Simulation summary

We ran DFT-r2SCAN on Nb6GaBi (Pm-3) and found that its formation energy from the elements is -0.11 eV atom⁻¹.
We ran DFT-HSE06 on LuSeO3F (P2_1/m) and found that its formation energy from the elements is -2.45 eV atom⁻¹.
We ran DFT-HSE06 on BAl4Sb5 (Cm) and found that its formation energy from the elements is -0.08 eV atom⁻¹.
When Cr3N2 (R-3m) is calculated with rVV10, the formation energy from the elements is -0.48 eV atom⁻¹.
We ran PBEsol+D3(BJ) on Al8Si (I4/mmm) (remark: doubtful: it includes the strain energy of another functional's geometry) and found that its formation energy from the elements is 0.02 eV atom⁻¹.
When Nb4B2SnSe (P-6m2) is calculated with MACE-MPA-0 (machine-learned potential), the formation energy from the elements is -0.57 eV atom⁻¹.
We ran DFT (LDA) on SnZrSi2O7 (C2) (remark: doubtful: it includes the strain energy of another functional's geometry) and found that its formation energy from the elements is -3.00 eV atom⁻¹.
We ran DFT (LDA) on Cs4Br2IClF4 (Amm2) and found that its formation energy from the elements is -2.37 eV atom⁻¹.
We ran optB86b-vdW on TiCrN (P4/nmm) and found that its formation energy from the elements is -1.27 eV atom⁻¹.
We ran MACE-MPA-0 (machine-learned potential) on SrHfSb (I4/mmm) and found that its formation energy from the elements is -0.59 eV atom⁻¹.
We ran DFT-PBEsol on RuNi5Sn2 (I4/mmm) and found that its formation energy from the elements is -0.10 eV atom⁻¹.
When Ir6Zn3Al2Ga (Immm) is calculated with SevenNet-l3i5 (machine-learned potential), the formation energy from the elements is -0.52 eV atom⁻¹.
We ran DFT-r2SCAN on TaRuRhNi (Pmmm) and found that its formation energy from the elements is -0.40 eV atom⁻¹.
When LiYRhBi (F-43m) is calculated with DFT-r2SCAN, the formation energy from the elements is -0.75 eV atom⁻¹.
When MgLaAlPb2 (P3m1) is calculated with WC, the formation energy from the elements is -0.27 eV atom⁻¹.
When BeAgAuGeS4 (I-4) is calculated with DFT (LDA), the formation energy from the elements is -0.41 eV atom⁻¹.
When In2Ga2As2PSb (Cmm2) is calculated with r2SCAN+rVV10 (remark: doubtful: it includes the strain energy of another functional's geometry), the formation energy from the elements is -0.30 eV atom⁻¹.
When Mo3CP2 (R32) is calculated with DFT-r2SCAN, the formation energy from the elements is -0.35 eV atom⁻¹.
We ran DFT-HSE06 on SiGe (P-3m1) (remark: doubtful: it includes the strain energy of another functional's geometry) and found that its formation energy from the elements is 0.03 eV atom⁻¹.
When PbZn4S2Se3 (R3m) is calculated with DFT-r2SCAN, the formation energy from the elements is -0.77 eV atom⁻¹.
When Be2Si2PBi3 (C2) is calculated with r2SCAN+D4, the formation energy from the elements is 0.17 eV atom⁻¹.
We ran DFT-PBEsol on CuAg3Br4 (P-43m) and found that its formation energy from the elements is -0.36 eV atom⁻¹.
We ran DFT-r2SCAN on ReCrB2 (Amm2) and found that its formation energy from the elements is -0.31 eV atom⁻¹.
When TiZnGa (P-6m2) is calculated with DFT-r2SCAN, the formation energy from the elements is -0.39 eV atom⁻¹.
Experiment gives NiSb2 (ε, Pnnm) a formation enthalpy of -74.1 kJ/mol. We ran RPA@r2SCAN on NiSb2 (Fm-3m) and found that its formation energy from the elements is -0.04 eV atom⁻¹.
When Hf5ZrAuSn (Pmm2) is calculated with DFT (LDA) (remark: doubtful: it includes the strain energy of another functional's geometry), the formation energy from the elements is -0.33 eV atom⁻¹.
We ran PET-MAD-S 1.6 (machine-learned potential) on Sc4As3Se (Cmmm) and found that its formation energy from the elements is -1.70 eV atom⁻¹.
When ScIrSi (P-62m) is calculated with DFT-HSE06 (remark: doubtful: it includes the strain energy of another functional's geometry), the formation energy from the elements is -1.27 eV atom⁻¹.
We ran DFT-r2SCAN on Al5N3O3 (Pmm2) and found that its formation energy from the elements is -2.28 eV atom⁻¹.
When CuCN2 (Cmcm) is calculated with BLYP (remark: doubtful: it includes the strain energy of another functional's geometry), the formation energy from the elements is 0.36 eV atom⁻¹.
We ran DFT-r2SCAN on AgPN2 (I-42d) (remark: doubtful: two programs disagree under PBEsol) and found that its formation energy from the elements is -0.17 eV atom⁻¹.
When VHg2 (I4/mmm) is calculated with rev-vdW-DF2 (remark: doubtful: it includes the strain energy of another functional's geometry), the formation energy from the elements is 0.35 eV atom⁻¹.